Simulation summary

crystal, system, functional, result
reactant complex (RC) of the oxidative addition Ru(CO)4(g) + HF(g) → RuHF(CO)4(g), spin singlet, ωB97X-D3(BJ), d(F–H) for the bond broken by the reaction 0.96 Å; F-H Mayer bond order (bond broken by the reaction) 0.89; Ru-F internuclear distance for the bond formed in going from reactants to products 3.21 Å; bond order (Mayer) of the Ru–F bond formed on going from reactants to products 0.03; Ru-H internuclear distance for the bond formed in going from reactants to products 2.25 Å; bond order (Mayer) of the Ru–H bond formed on going from reactants to products 0.08
gas-phase abstraction Si(CH3)3(N(CH3)2) + F → Si(CH2)(CH3)2(N(CH3)2) + HF, -, ωB97X-D3(BJ), "length of the newly formed F–H bond in the second product 0.93 Å; Mayer bond order of the new F-H bond in the second product 0.97; q(F) (Hirshfeld, second product) -0.22 e"